At the transition-state theory on r²SCAN+rVV10 level, the reaction benzotriazole → C6H4N3* + H* (by N-H scission, opening one of the surface's Si-O bonds) on amorphous SiO2 with 4.1 OH per nm² (1.45 nm² cell, gas at 10 Pa) (remark: this method missed its lab check on sticking probabilities; one patch of a glass that a learned potential made; the slab has a lower form; with estimated vibrations) shows a log10 of the pre-exponential factor for the reaction from the adsorbed state in s⁻¹ at 250 °C of 12.7 and a base-10 logarithm of the unimolecular rate constant from the adsorbed state in s⁻¹ at 250 °C of -4.4.